- Nb (Im-3m, no. 229), (111) face, d_slab = 7.5 Å: rev-vdW-DF2 work function Φ 3.94 eV [experiment: work function 4.36 eV (bcc, single crystal, (111) face)]
- θ-TaN (P-6m2), (11-20) surface, 4.4 Å film: PBEsol work function Φ 4.22 eV [experiment: TaN (phase not stated): work function 4.3 eV (film, approximate, gate metal)]
- Ba1 Si1 (Cmcm, no. 63), (001) face, d_slab = 4.1 Å: PBEsol work function Φ 2.24 eV
- Au1 Ge1 Sc1 (P63mc, no. 186), (10-10) face, d_slab = 14.9 Å: PBEsol work function Φ 4.87 eV
- O1 Ti2 Zr1 (Cmmm, no. 65), (100) face, d_slab = 11.7 Å: PBE work function Φ 3.85 eV
- Ag1 Li3 (Fm-3m, no. 225), (110) face, d_slab = 4.5 Å: AM05 work function Φ 2.65 eV
- Rh3Co2Al5 (C2/m), (100) surface, 18.0 Å film: r²SCAN work function Φ 4.50 eV
- Co2CSe (Pmn21), (100) surface, 4.2 Å film: AM05 work function Φ 4.80 eV
- GeSb (Fm-3m), (001) surface, 11.4 Å film: optB88-vdW work function Φ 4.79 eV
- Al1 Cu1 (R-3m, no. 166), (11-20) face, d_slab = 4.1 Å: LDA work function Φ 4.66 eV
- Mo2 Nb2 W1 (R-3m, no. 166), (10-11) face, d_slab = 11.3 Å: PBEsol work function Φ 3.48 eV
- C, N at a substitutional site (NC) in a sheet, site fraction 1/54: r2SCAN+D3(BJ) (remark: doubtful) work function Φ 3.84 eV
- Pt1 Zn1 Zr4, (100) slab, ~11 Å slab cut parallel to {001} of the tetragonal parent structure, with Ti occupying the outermost Zr sites: PBEsol work function Φ 3.85 eV
- Co1 Si1 V1 (F-43m, no. 216), (110) face, d_slab = 15.3 Å: PBEsol work function Φ 4.21 eV
- Ti2Pt2GeSi (R3m), (11-20) surface, 6.2 Å film: PBEsol work function Φ 4.32 eV
- VFeBr6 (R3), sheet, 1 layer: WC (remark: not the ground state) work function Φ 5.65 eV
- LaGa2 (P6/mmm), (11-20) surface, 10.7 Å film: LDA work function Φ 4.07 eV
- TiCl3, sheet: PBE work function Φ 5.19 eV
- Ni1 Ru1 Si4 (C2/m, no. 12), (100) face, d_slab = 6.2 Å: PBEsol work function Φ 5.08 eV
- Ag1 Ca2 Zn1 (Amm2, no. 38), (010) face, d_slab = 4.0 Å: PBEsol work function Φ 2.86 eV
- In1 Li1 O1, (110) slab, thickness t ≈ 9 Å (ordered-cell indices): PBE work function Φ 4.11 eV
- Mo3 W4 (I4/mmm, no. 139), (001) face, d_slab = 11.0 Å: r²SCAN work function Φ 4.08 eV
- Ir1 Mo1 (P-6m2, no. 187), (11-20) face, d_slab = 8.3 Å: PW91 work function Φ 4.19 eV
- Al2 Ga1 P4 Sc1 (P4/mmm, no. 123), (110) face, d_slab = 10.3 Å: WC work function Φ 4.67 eV